DFT results

HgPt4Eu in F-43m was studied in r²SCAN, where its cell volume per atom equals 18.5 A^3/atom.
Within r2SCAN+rVV10, PdLaBr in P-3m1 is found to have a cell volume per atom of 29.2 A^3/atom.
Within r²SCAN, IrRh2Sc4 in R-3m is found to have a cell volume per atom of 18.6 A^3/atom.
ZrNaCs2Cl6 in Fm-3m was studied in r2SCAN+rVV10, where its cell volume per atom equals 28.9 A^3/atom.
Within r2SCAN+rVV10, ZnCe2BaP4 in Cmcm is found to have a cell volume per atom of 24.8 A^3/atom.
Ga5Pt3Ba in Cmcm was studied in r²SCAN, where its cell volume per atom equals 19.5 A^3/atom.
Within r²SCAN, SrAg2GeSe2S2 in C2 is found to have a cell volume per atom of 24.2 A^3/atom.
Within r2SCAN+rVV10, C7H5N3O in P21/c is found to have a cell volume per atom of 9.9 A^3/atom.